Task: estimate the r²SCAN result for CaCoAs2 (P4/nmm).
Answer: states at the Fermi level per eV per atom of its element (Ca 3d) 0.28, states at the Fermi level per eV per atom of its element (Co 3d) 0.68, states at the Fermi level per eV per atom of its element (As 4s) 0.018 and states at the Fermi level per eV per atom of its element (As 4p) 0.36

Q: What does r²SCAN give for TlRa2Ca3Cu4O11 (Pmm2)?
A: The states at the Fermi level per eV per atom of its element (Tl 6s) is 0.003, the states at the Fermi level per eV per atom of its element (Tl 6p) is 0.010, the states at the Fermi level per eV per atom of its element (Ra 6d) is 0.009, the states at the Fermi level per eV per atom of its element (Ca 3d) is 0.003, the states at the Fermi level per eV per atom of its element (Cu 3d) is 0.25 and the states at the Fermi level per eV per atom of its element (O 2p) is 0.20.

Task: estimate the r²SCAN result for NbW5 (Cmmm).
Answer: states at the Fermi level per eV per atom of its element (Nb 4d) 0.26 and states at the Fermi level per eV per atom of its element (W 5d) 0.28

Q: What does r²SCAN give for Pd2AuZn4 (I4/mmm)?
A: The states at the Fermi level per eV per atom of its element (Pd 4d) is 0.13, the states at the Fermi level per eV per atom of its element (Au 5d) is 0.070 and the states at the Fermi level per eV per atom of its element (Zn 3d) is 0.006.

Task: estimate the r²SCAN result for Y4RhAl3 (Pmm2).
Answer: states at the Fermi level per eV per atom of its element (Y 4d) 0.89, states at the Fermi level per eV per atom of its element (Rh 4d) 0.37 and states at the Fermi level per eV per atom of its element (Al 3p) 0.44

Task: estimate the r²SCAN result for ordered Ta0.5Nb0.5Ge2 (C2/m).
Answer: states at the Fermi level per eV per atom of its element (Ta 5d) 0.51, states at the Fermi level per eV per atom of its element (Nb 4d) 0.55, states at the Fermi level per eV per atom of its element (Ge 4s) 0.019 and states at the Fermi level per eV per atom of its element (Ge 4p) 0.12

Task: estimate the r2SCAN+rVV10 result for La4GeBiN (Cmcm).
Answer: states at the Fermi level per eV per atom of its element (La 5d) 0.70, states at the Fermi level per eV per atom of its element (La 4f) 0.075, states at the Fermi level per eV per atom of its element (Ge 4s) 0.006, states at the Fermi level per eV per atom of its element (Ge 4p) 0.18, states at the Fermi level per eV per atom of its element (Bi 6s) 0.004 and states at the Fermi level per eV per atom of its element (Bi 6p) 0.061

Task: estimate the r²SCAN result for Zr2TiNi2 (P4/mbm).
Answer: states at the Fermi level per eV per atom of its element (Zr 4d) 0.90, states at the Fermi level per eV per atom of its element (Ti 3d) 1.63 and states at the Fermi level per eV per atom of its element (Ni 3d) 0.38